Al₀.₄₃₇₅In₀.₅₆₂₅As/In₀.₈₁₂₅Ga₀.₁₈₇₅As₀.₄₃₇₅Sb₀.₅₆₂₅ on a (110) InAs substrate / HSE06 + spin-orbit coupling / conduction band discontinuity ΔEc (positive if higher in In₀.₈₁₂₅Ga₀.₁₈₇₅As₀.₄₃₇₅Sb₀.₅₆₂₅): 0.0682 eV / valence band discontinuity ΔEv (positive if higher in Al0.4375In0.5625As): -0.690 eV / calculated band gap Eg of Al0.4375In0.5625As: 0.762 eV